formula & system & theory & remark & result \\
\hline
amorphous In-Ga-O with In:Ga = 2:1 & In atom (bonded to 5 O; to 6 O without the defect; 3.67 Å from the defect) at an O vacancy holding one H (charge -1; as H on metal; the missing O was bonded to 2 In and 2 Ga; nearest metals In at 1.9 Å, Ga at 2.1 Å, In at 2.2 Å, Ga at 2.3 Å and Ga at 3.4 Å) & r²SCAN & such values missed their lab check, which had only other elements; a learned potential made the glass; it may ionize in a larger cell; metals trap two of the electrons, and in HSE06 such forms are almost never as stable as charge +1; includes a lasting rearrangement of the glass & ¹¹⁵In NMR quadrupolar coupling parameter C_Q 306 MHz; asymmetry parameter of the nuclear quadrupole interaction 0.75 \\
amorphous In-Zn-O with In:Zn = 2:1 & In atom (bonded to 6 O at 2.14 to 2.26 Å), quenched, defect-free, sample ID 4 & r²SCAN & such values missed their lab check, which had only other elements; a learned potential made the glass & ¹¹⁵In NMR quadrupolar coupling parameter C_Q 114 MHz; asymmetry parameter of the nuclear quadrupole interaction 0.86 \\
amorphous In-Ga-O with In:Ga = 3:1 & In atom (bonded to 6 O at 2.07 to 2.49 Å), quenched, defect-free, sample ID 8 & r²SCAN & such values missed their lab check, which had only other elements; a learned potential made the glass; the sign means little, as η is near 1 & ¹¹⁵In NMR quadrupolar coupling parameter C_Q -225 MHz; asymmetry parameter of the nuclear quadrupole interaction 0.91 \\
In₂O₃ with an amorphous structure & In atom (bonded to 6 O at 2.14 to 2.27 Å), quenched, defect-free, sample ID 7 & HSE06 on r2SCAN geometries & such values missed their lab check, which had only other elements; a learned potential made the glass & ¹¹⁵In NMR quadrupolar coupling parameter C_Q 128 MHz \\